Calculated properties

r2SCAN meta-GGA run on titanium on Mo sites in the tetragonal MoSi2(110) / Ta-terminated WC-type TaN(0001) coincidence interface, solute on an Mo site 3.4 Å from the interface, one per 0.71 nm², 4:9 cell match, 0.1° rotation, TaN strain 2.8% and 2.5% (remark: not checked against measurements; an idealized interface, with no sites tried inside the TaN) finished: segregation energy from a substitutional site in bulk MoSi2 (negative if bound) = -0.30 eV